Q: What does HSE06 give for monoclinic K₂CaSn₂S₄(010) surface (C2/m) (film thickness 4.0 Å)?
A: The theoretical direct band gap is 2.188 eV.

Task: estimate the r2SCAN+rVV10 result for monoclinic GeSi₅ (P2/c).
Answer: theoretical direct band gap 0.667 eV

Task: estimate the HSE12s result for a two-dimensional crystal of monoclinic AsSe₂ (C2/m) (N = 5 layers).
Answer: theoretical direct band gap 1.684 eV

Q: What does HISS give for hexagonal NaLiO₂(112̄0) surface (P6₃/mmc) (film thickness 6.6 Å)?
A: The theoretical direct band gap is 4.650 eV.

Task: estimate the HSE06 result for trigonal Ga₆P₅As(101̄0) surface (P31m) (film thickness 17.4 Å).
Answer: theoretical direct band gap 2.228 eV

Task: estimate the HISS result for the (010) surface of Sr2Bi2O2S3 (C2/m) (5.9 Å film) (remark: doubtful).
Answer: theoretical direct band gap 0.557 eV

Q: What does HSE06 give for tetragonal BaAgSb (I4₁md)?
A: The theoretical direct band gap is 0.827 eV.

Q: What does optPBE-vdW give for trigonal MgZn₂N₂(101̄1) surface (P3̄m1) (film thickness 5.1 Å)?
A: The theoretical direct band gap is 0.229 eV.

Q: What does HSE06 give for orthorhombic KCO₂H(100) surface (Cmcm) (film thickness 11.7 Å)?
A: The theoretical direct band gap is 6.281 eV.

Task: estimate the HSE06 result for the (11-20) surface of RbK5P2 (P3m1) (11.3 Å film).
Answer: theoretical direct band gap 0.461 eV

Task: estimate the HSE06 result for tetragonal Rb₂UO₄(100) surface (I4/mmm) (film thickness 4.3 Å).
Answer: theoretical direct band gap 3.721 eV

Q: What does HISS+SOC give for tetragonal GaAlSb₂(110) surface (I4̄2d) (film thickness 8.7 Å)?
A: The theoretical direct band gap is 1.860 eV.

Task: estimate the HSE06 result for the (11-20) surface of SrCaNI (R-3m) (9.6 Å film).
Answer: theoretical direct band gap 1.786 eV

Task: estimate the r²SCAN result for orthorhombic Cd₅S₂Te₃(100) surface (Imm2) (film thickness 4.4 Å).
Answer: theoretical direct band gap 2.467 eV

Q: What does LDA give for orthorhombic Mg₂CdZn₂Se₅(100) surface (Imm2) (film thickness 6.2 Å)?
A: The theoretical direct band gap is 1.968 eV.

Task: estimate the HSE06 result for tetragonal CsBr₂(110) surface (I4/mmm) (film thickness 13.8 Å).
Answer: theoretical direct band gap 3.206 eV

Q: What does HSE06 give for monoclinic Ga₄AlAsSb₄(010) surface (Cm) (film thickness 8.5 Å)?
A: The theoretical direct band gap is 1.508 eV.

Q: What does r2SCAN+D3(BJ) give for a sheet of Sn3S3Se2Te (Cm) (1 layer)?
A: The theoretical direct band gap is 0.371 eV.

Task: estimate the HSEsol result for rhombohedral Al₂PSb (R3m).
Answer: theoretical direct band gap 1.198 eV

Task: estimate the HSE06 result for rhombohedral La₂NiZnO₆(112̄0) surface (R3̄) (film thickness 8.2 Å).
Answer: theoretical direct band gap 1.774 eV

Task: estimate the r2SCAN+D3(BJ)-ATM result for monoclinic KNaTl₂O₂(010) surface (Cm) (film thickness 7.1 Å).
Answer: theoretical direct band gap 1.803 eV

Q: What does r²SCAN give for monoclinic Mg₃WO₆(001) surface (P2₁/c) (film thickness 11.3 Å)?
A: The theoretical direct band gap is 3.495 eV.

Q: What does WC give for a (110) film of Al2PAs (about 8 Å thick, with Sb for the outermost As)?
A: The theoretical direct band gap is 1.413 eV.

Task: estimate the N12-SX result for tetragonal NaBeP(100) surface (P4/nmm) (film thickness 7.5 Å).
Answer: theoretical direct band gap 1.968 eV